silicon-rich hydrogenated amorphous silicon nitride (SiN:H) with 13% H (modelled as Si52N56H16), reaction Si-Si + H2 → Si-H + H-Si of one molecule with one Si-Si bond, at one 2.37 Å bond picked as typical, with the attacked Si bonded to 1 H, 2 N and 1 Si, and the leaving Si to 2 N and 2 Si at angles of 105°, 115° and 124° to the bond by r²SCAN on r²SCAN+rVV10 geometries (remark: barely checked against measurements; the glass is a bond-switching model; other bonds change too; probably about 0.2 eV too low, to judge by coupled cluster on molecules; the highest of 2 saddles; a higher saddle may lie on the way) => transition-state energy (relative to the free gas and the empty glass) 2.37 eV, activation barrier (from the molecule's lowest state beside the bond) 0.59 eV
GeSe in the amorphous state, reaction Ge-Se + H2O → Ge-OH + H-Se of one molecule with one Ge-Se bond, for cleavage of one representative 2.37 Å bond between the attacked Ge, bound to 2 Se and 2 Ge, and the leaving Se, bridging 2 Ge at 107° by PBE0-D3(BJ) on r²SCAN+rVV10 geometries (remark: barely checked against measurements; a learned potential made the glass; probably about 0.2 eV too low, to judge by coupled cluster on molecules; the highest of 2 saddles) => transition-state energy (relative to the free gas and the empty glass) 1.55 eV